Simulation summary

crystal & symmetry & case & theory & remark & formation energy from the elements [eV atom⁻¹] & measured \\
\hline
Sn4Si3GeO16 & Imm2 & - & DFT-PBE & - & -1.86 & - \\
MgZn3O4 & Cm & - & DFT-PBEsol & - & -1.80 & - \\
As1 Mn4 Sb3 & P$\bar{6}$m2, no. 187 & - & DFT-PBE & - & -0.06 & - \\
Ge2 Sb1 Sc1 Te5 & P3m1, no. 156 & - & DFT-r2SCAN & doubtful: it includes the strain energy of another functional's geometry & -0.42 & - \\
hafnium chloronitride & Pmmn, no. 59 & sheet, 1 monolayer & optB88-vdW & - & -2.15 & - \\
Ba4 Se1 Te3 & Pm$\bar{3}$m, no. 221 & - & DFT-PBEsol & - & -1.81 & - \\
Fe2PtNi & Pmmm & - & DFT (LDA) & doubtful: it includes the strain energy of another functional's geometry & -0.06 & - \\
diantimony tritelluride & Pnma, no. 62 & - & r2SCAN+rVV10 & doubtful: it includes the strain energy of another functional's geometry & -0.09 & Sb2Te3 (rhombohedral, R-3m): formation enthalpy = -56.5 kJ/mol (298 K) \\
Cr1 Sb2 Ti1 & P$\bar{3}$m1, no. 164 & - & DFT-PBEsol & - & -0.19 & - \\
HfRh3 & Pm-3m & - & DFT-PBE & - & -0.75 & - \\
Al3 Cu1 Ir1 Ni1 & P4mm, no. 99 & - & DFT-PBE & - & -0.61 & - \\
Ag1 Al1 Cu1 & Imm2, no. 44 & - & r2SCAN+rVV10 & doubtful: it includes the strain energy of another functional's geometry & -0.09 & - \\
Nb1 S6 Se2 W3 & Pm, no. 6 & - & PET-OMAD-S (machine-learned potential) & doubtful: it includes the strain energy of another functional's geometry & -0.72 & - \\
Hf1 Se4 Sn1 & C2/m, no. 12 & - & DFT (LDA) & doubtful: it includes the strain energy of another functional's geometry & -0.77 & - \\
O4 Ru1 W1 & Cmmm, no. 65 & - & DFT-PBE & doubtful: it includes the strain energy of another functional's geometry & -1.52 & - \\
yttrium orthoscandate & P3m1, no. 156 & - & DFT-PBEsol & doubtful: it includes the strain energy of another functional's geometry & -3.57 & - \\
In1 N6 Sc5 & C2/m, no. 12 & - & TPSS & doubtful: it includes the strain energy of another functional's geometry & -1.62 & - \\
CoNiGeSi & P4mm & - & DFT (LDA) & - & -0.39 & - \\
O4 Si1 Sn1 & C2, no. 5 & - & DFT (LDA) & - & -2.18 & - \\
vanadium(IV) sulfide & P$\bar{3}$m1, no. 164 & sheet, 1 monolayer & DFT-PBE & doubtful: it includes the strain energy of another functional's geometry & -0.87 & - \\
CaZnF4 & I41/a & - & DFT-r2SCAN & - & -3.42 & - \\
B3 Hf8 N1 O4 & R$\bar{3}$m, no. 166 & - & DFT-PBEsol & - & -1.83 & - \\
3R-niobium(IV) sulfide & - & - & PBE+D3(BJ) & - & -1.19 & NbS2 (phase not stated): formation enthalpy = -356 kJ/mol (298.15 K) \\
Bi1 S1 Sb1 Te2 & R3m, no. 160 & sheet, 1 monolayer & r2SCAN+rVV10 & - & -0.23 & - \\